Computed values

compound	space group	theory	remark	ΔE_mix vs. I-4m2 BaVNiP2 and I-4m2 BaVNiAs2 [meV/atom]
BaVNiAsP	C2221	SOGGA	doubtful: it includes the strain energy of another functional's geometry	2.777